Calculated properties

Li on Ga's site next to P on N's site in wurtzite GaN [P63mc] (charge -1, spin 1/2, about C3v symmetry, nucleus: Ga with 3 N at 1.93 to 1.95 Å and 1 P at 2.24 Å, 2.24 Å from the atom with the most spin, mean of 3 alike) was studied in r²SCAN on HSE06 geometries, where its quadrupole coupling eQVzz/h of ⁶⁹Ga equals -6.20 MHz and its net spin on the atom (in its Voronoi cell) equals 0.014 electrons.

Randomly distributed F_Si substitutional defects in NiSi2 (nickel disilicide) [Fm-3m, cubic] (12.1 defects per 100 lattice sites, i.e. 18% of the Si sublattice) was studied in r²SCAN on PBEsol geometries (remark: the lattice partly rebuilt itself on relaxing; not fully relaxed), where its density of states at the Fermi level equals 0.24 states/(eV atom).

The Al_Ge–Al_Ge center in hexagonal germanium oxide (charge -1, spin 1/2, about C1 symmetry, nucleus: O with 1 Ge at 1.70 Å and 1 Al at 1.72 Å, 2.88 Å from the atom with the most spin) was studied in DD-PBE0 on HSE06 geometries, where its isotropic ¹⁷O hyperfine coupling a equals -0.70 MHz, its axial ¹⁷O hyperfine coupling b (A∥ = a + 2b) equals -4.02 MHz, its quadrupole coupling eQVzz/h of ¹⁷O equals -6.24 MHz and its net spin on the atom (in its Voronoi cell) equals 0.020 electrons.

Within r²SCAN on r²SCAN+rVV10 geometries, an F atom (in F4W; bonded to W; one of 2 alike) of the adsorbed product of the step O-H* + O-WF5* → (O)2WF4* + HF (earlier: WF6 binds at O-H and loses F as HF) on α-cristobalite SiO2(101) with 4.9 single silanols per nm² (coverage 0.61 per nm²) (remark: the product may have lower forms; less sure, as electrons probably drifted into a level that the hole pulls down) is found to have a Bader charge of F (with the core hole, counting its charge) of 0.06 e and an adsorbate's gain of Bader electrons with the core hole (which overstates the charge transfer) of 0.34.

Within PBEsol ΔSCF on HSE06 geometries, an O atom (bonded to 2 Si at 1.63 to 1.64 Å with an angle of 142°; 3.8 Å from the defect's centre; 2.0 Å into the amorphous SiO2 from the SiO2/HfO2 interface nearest the channel's lower face) at a Si dangling bond (backed by two Si and one O) with added OH (charge 0; 0.7 Å into the amorphous SiO2 from the Si/SiO2 interface at the channel's lower face) in a stack of La-incorporated HfO2/SiO2 on Si(001) (remark: atoms' shifts narrowly missed their lab check; one small model of the interface) is found to have a core-level O 1s binding-energy shift (relative to the same atom without the defect) of 0.09 eV, an initial-state part of the O 1s shift (relative to the same atom without the defect) of 0.13 eV and a final-state (screening) part of the O 1s shift (relative to the same atom without the defect) of -0.04 eV.

An In atom (with a share of the trapped electrons; neighbours O at 2.13, 2.24, 2.32 and 2.38 Å; nearest metal In at 2.84 Å; 3.28 Å from the defect) at interstitial H (charge -1; as a hydroxyl; nearest metals In at 2.7 Å, Zn at 2.7 Å, Ga at 2.8 Å, Zn at 2.8 Å and Zn at 3.3 Å) in amorphous In-Ga-Zn-O (In:Ga:Zn = 5:1:6) was studied in r²SCAN (remark: a learned potential made the glass; it may ionize in a larger cell; metals trap two of the electrons, and in HSE06 such forms are almost never as stable as charge +1), where its gain of s electrons in the atom's sphere (relative to the same atom without the defect) equals 0.19.

Within ωB97M-V/SMD//B3LYP-D4, the reaction in which aqueous H2O2 oxidizes the silicon–silicon bond of the SiF3-Si(SiH3)2GeH3 cluster model for SiGe (3 additional explicit water molecules, 1 M etchant, stepwise oxidation) (remark: this method missed its lab check) is found to have an electronic energy of the reactant complex relative to the separated reactants of -30.6 kJ/mol, an electronic energy of the first transition state relative to the separated reactants (Si-O forms and H transfer) of -22.3 kJ/mol, an electronic energy of the intermediate relative to the separated reactants (adduct) of -33.5 kJ/mol, an electronic energy of the second transition state relative to the separated reactants (Si-O forms, Si-Si breaks, O-O breaks and H transfer) of -0.2 kJ/mol and an electronic energy of the product complex relative to the separated reactants of -560.4 kJ/mol.

Within LAK on r²SCAN geometries, an In atom (bonded to 5 O; 2.78 Å from the defect) at an O vacancy holding one H (charge +1; as H on metal; the missing O was bonded to 1 In and 3 Zn; nearest metals Zn at 1.9 Å, Zn at 2.3 Å, Zn at 2.5 Å, In at 2.8 Å and Zn at 3.8 Å) in amorphous In-Ga-Zn-O (In:Ga:Zn = 2:1:2) (remark: such values missed their lab check, which had only other elements; a learned potential made the glass; the sign means little, as η is near 1) is found to have a quadrupole coupling C_Q of ¹¹⁵In of 324 MHz.

the gas-phase ion-pair formation e⁻ + NbF5(OMe2) → NbF4(OMe2)⁺ + F⁻ + e⁻ was studied in B2GP-PLYP-D3(BJ)//ωB97X-D3(BJ) (remark: not checked against measurements), where its thermochemical threshold energy at 0 K equals 9.01 eV.

Within DD-r²SCAN, a Cr_Zn center in wurtzite zinc(II) oxide [P6_3mc, hexagonal] (net magnetization 2 μB (q = +2), 3 μB (q = +1)) is found to have a mass-weighted displacement ΔQ between the charge states (+2/+1) of 2.27 amu^½ Å and a largest displacement of an atom between the charge states (+2/+1) of 0.19 Å.

the Si-N bond-breaking reaction in wet etching of silicon nitride by aqueous H3PO4 plus H3O⁺ (cluster model Si(NH2)2(OH)-N(SiH3)2) (with 3 extra water molecules treated explicitly, 1 mol L⁻¹ preassembled etchant, via an associative pathway) was studied in ωB97M-V/SMD//B3LYP-D4 (remark: this method missed its lab check), where its electronic energy of the third intermediate relative to the separated reactants (adduct) equals -150.7 kJ/mol, its electronic energy of the fourth transition state relative to the separated reactants (H transfer) equals -119.6 kJ/mol, its electronic energy of the fourth intermediate relative to the separated reactants (adduct) equals -176.5 kJ/mol, its electronic energy of the fifth transition state relative to the separated reactants (Si-N breaks) equals -151.7 kJ/mol and its electronic energy of the product complex relative to the separated reactants equals -200.4 kJ/mol.

wurtzite AlN co-doped with 25% Mg and 25% Zr on the cation sublattice, with the dopants forming complete columns along the c axis (unstressed, Al24Mg12Zr12N48 simulation cell, polarization switching of 48 f.u. along the lowest unconstrained path identified) was studied in HSE06 on r²SCAN+rVV10 geometries (remark: not checked against measurements), where its switching barrier equals 48.4 meV per formula unit.

Within r²SCAN molecular dynamics, the O PKA in HfO2 (hafnium dioxide) (baddeleyite-type P2_1/c (a < b < c, β = 99°), 4-fold coordinated by Hf, 192 atoms, T = 0 K, PKA direction [-0.2 -0.29 -1], 33° from the direction toward a bonded neighbour, passing 0.9 Å from the O atom 2.5 Å ahead) (remark: this method missed its lab check in oxides; from the kinematics of one head-on collision with a free atom) is found to have a minimum Xe ion energy to give the threshold recoil (for any lasting damage) of 106 eV and a minimum electron energy to give the threshold recoil (for any lasting damage) of 242 keV.

Within r²SCAN+rVV10//rev-vdW-DF2, dissociation of adsorbed Ir(CF3C(O)CC(CF3)O)(CO)2 into adsorbed Ir(CO)2 and adsorbed CF3C(O)CC(CF3)O on Ir(100) (remark: this method puts whole depositions too far uphill) is found to have a reaction energy (each species adsorbed separately) of -0.61 eV.

Ga on Ge's site next to a vacancy of Ge in diamond-cubic Ge [Fd-3m] (at the measured lattice, charge -3, atom: Ge with 4 Ge at 2.49 to 3.20 Å, 2.0 Å from the defect) was studied in HSE06 ΔSCF on r²SCAN geometries (remark: such values missed their lab check; one k-point can split like atoms by about 0.3 eV), where its core-level Ge 2p binding-energy shift (relative to the perfect crystal) equals -1.20 eV.

Within HISS + one-dimensional multiphonon theory with HSE06 coupling, a vacancy of Zr in ZrSiO4 [I41/amd] (net spin 1 μB at charge -3 and 0 μB at charge -4) (remark: one charge is never the lowest (negative U); the carrier changes its orbital on the way; from an extrapolated curve; near or past the s-wave limit, so it only shows fast capture; such values missed their lab check badly, and real capture can be far faster) is found to have a direct multiphonon capture cross-section at 300 K (hole capture at charge -4) of 1.2e-13 cm².

substitutional Ge on an Hf site near the amorphous HfO2/amorphous SiO2 interface (0.1 Å into the amorphous HfO2 from interface 2, at a site bonded to 7 O, Fermi level at the VBM of amorphous HfO2, against Ge and hcp Hf) was studied in r²SCAN (remark: one site in one model; includes a wider rearrangement of the stack; not converged with the cell's size; not checked against measurements), where its formation energy (charge -2) equals 11.17 eV.

A loss peak (mostly the O-H stretch of hydrogen-bonded OH bonded to two Al) in the infrared difference spectrum (after less before, reacting groups only, field normal to the surface, 20 cm-1 line width) of the step O-H* + (O)2HfCl2* → (O)3HfCl* + HCl (earlier: HfCl4 binds at O-H and loses Cl as HCl, then the grafted group loses Cl as HCl to another O-H) on (0001)-oriented α-Al2O3 with a hydroxylated surface (15.3 bridging OH sites/nm²) (supercell cross-section 1.4 nm²) was studied in r²SCAN+rVV10 (remark: such values missed their lab check in r2SCAN+rVV10; the product may have lower forms), where its harmonic wavenumber equals 3605 cm-1.

Within rev-vdW-DF2, Co(EtCp)2 adsorbed on Si-terminated CoSi2(111) precovered with 2.0 (EtCp) per nm² (1.49 nm² cell) (remark: the search may have missed a lower arrangement of the layer) is found to have a longest C-C bond length within the adsorbate of 1.53 Å and a longest Co-C bond length within the adsorbate of 2.11 Å.

the reactant complex of the gas-phase ligand exchange Ir(hfac)(CO)2 + BH3 → IrH(CO)2 + BH2OC(CF3)(CHC(CF3)(O)) (singlet; hfac: hexafluoroacetylacetonate) was studied in PW6B95-D3(BJ)//ωB97X-D3(BJ) (remark: not checked against measurements), where its enthalpy at 298 K relative to the separated reactants equals -48.1 kJ/mol.

Within RPBE//rev-vdW-DF2, the reaction Mo(CH2CHCH2)Cp(CO)2* + O* → MoCp(CO)2* + CH2CH(CH2)O* on Mo(110) precovered with 4.6 O per nm² (cell cross-section 1.75 nm^2) (remark: only an estimate, as no saddle converged; the clean surface's cell may differ in width; the clean surface's value is doubtful) is found to have an energy of the transition state less that on the clean surface, both relative to the gas of 1.17 eV.

Within LDA on r²SCAN+rVV10 geometries, a ferroelectric Pca2_1 HfO2(001) film sandwiched between Mo(110) electrodes under short-circuit conditions (8 cation planes thick, bcc Mo strained to fit the film, abrupt single-domain model, polarization counted from cubic fluorite, with 1/2 O added for each outermost cation at its top interface, polarized toward the top interface) (remark: not checked against measurements; includes any change in the interface's reconstruction) is found to have an energy change from the stoichiometric interface (relative to O2 at 0 K, uncorrected) of -4.53 eV per O added.

NH3* on Al/Ru-terminated RuAl(110) (cell cross-section 1.01 nm^2) was studied in rev-vdW-DF2 (remark: not checked against measurements), where its mean adsorption energy per adsorbate (negative if bound) (7.9 per nm²) equals -0.55 eV.

the reaction CH3CH2I* → C2H5* + I* on Rh(111) precovered with 2.5 Me-amd per nm² (1.57 nm² cell, Me-amd: N,N'-dimethylacetamidinate) was studied in RPBE//rev-vdW-DF2 (remark: not checked against measurements), where its reaction energy (each species adsorbed separately) equals -1.19 eV.

Within rev-vdW-DF2//r²SCAN+rVV10, the reaction O-H* + TiI4 → O-TiI3* + HI (first ligand exchange) on anatase TiO2(001) surface hydroxylated with 4.7 singly coordinated (terminal) OH per nm² (periodic surface cell, 1.28 nm²) (remark: r2SCAN+rVV10 missed its lab check on barriers; a lower path may exist; the saddle may be that of another motion) is found to have an activation barrier (from an intermediate) of 0.98 eV, a transition-state energy (relative to the separated reactants) of -0.19 eV, a reverse barrier (from an intermediate) of 1.09 eV and an overall barrier (largest rise from any state to a later one, desorption included) of 1.18 eV.

Within HSE, an Al vacancy near the interface of Al2O3 on Al0.25Ga0.75N(0001) (6.0 Å into the Al0.25Ga0.75N from interface 1, the Ga face, (0001), of Al0.25Ga0.75N against Al2O3, at a site bonded to 4 N) (remark: one site in one model; a metastable level; the defect moves or rebonds away from this site; a broken-symmetry spin state; this method missed its lab check) is found to have a transition level above valence band of Al0.25Ga0.75N (+2/+1) of 1.24 eV, a transition level below conduction band of Al0.25Ga0.75N (+2/+1) of 2.47 eV, a transition level above valence band of amorphous Al2O3 (+2/+1) of 1.45 eV and a transition level below conduction band of amorphous Al2O3 (+2/+1) of 3.99 eV.

Within r²SCAN, a free-standing 0.59 nm diameter [2-1-10] nanowire of TaSi2 [P6222] (9 atoms per repeat, as Ta3Si6) (remark: not checked against measurements; partly reconstructed from the ideal cut) is found to have an excess energy over the bulk crystal (0 K) of 1.306 eV/atom and an excess energy per nominal surface area (0 K) of 2.13 J/m².

Within r²SCAN+rVV10, the reaction H2 → H* + H* (dissociative adsorption) on clean (111) surface of Ni (periodic surface cell, 0.83 nm²) (remark: not checked against measurements) is found to have an adsorption energy before reaction (negative if bound) of -0.34 eV and a reaction energy (from the separated reactants to the product) of -1.20 eV.

Within HISS, a vacancy of Ga in zinc-blende GaSb [F-43m] (net spin 2 μB at charge -1 and 1 μB at charge -2) (remark: the spin is unsure; such values missed their lab check) is found to have an emission width at 0 K (electron capture at charge -1) of 0.09 eV and an emission width at 0 K (hole capture at charge -2) of 0.07 eV.

Within LAK on r²SCAN geometries, an O atom (bonded to 2 In and 2 Zn; 3.71 Å from the defect) at interstitial H (charge -1; as a hydroxyl; nearest metals Zn at 2.4 Å, Zn at 2.5 Å, In at 2.9 Å, Zn at 3.0 Å and In at 3.1 Å) in amorphous In-Zn oxide (In:Zn = 1:2) (remark: such values missed their lab check; a learned potential made the glass; it may ionize in a larger cell; metals trap two of the electrons, and in HSE06 such forms are almost never as stable as charge +1; includes a lasting rearrangement of the glass; the sign means little, as η is near 1) is found to have a quadrupole coupling C_Q of ¹⁷O of 1.88 MHz.

Within PBEsol on rescaled r²SCAN geometries, an added helium atom in amorphous Ru50Ta50 (single cell, bottleneck of the minimum-barrier percolating pathway, d(Ta) = 1.97, 2.08, 2.09, 2.52 Å, no zero-point correction) (remark: not checked against measurements; a site's energy may be too low, if the glass itself settled; for H in metallic glasses such barriers are mostly above the measured ones; a learned potential made the glass) is found to have an activation energy of diffusion of 1.06 eV.

CH3CH(CH3)NCHCHNC(CH2)CH3(ads) → CH3C(CH2)NCHCHNC(CH3)CH3(ads) + H(ads) on Al-terminated NiAl(100) was studied in optB88-vdW//rev-vdW-DF2 (remark: the same calculation in rev-vdW-DF2 missed its lab check), where its activation barrier from the adsorbed reactant equals 0.58 eV and its energy of the transition state relative to the gas-phase reactant equals -4.59 eV.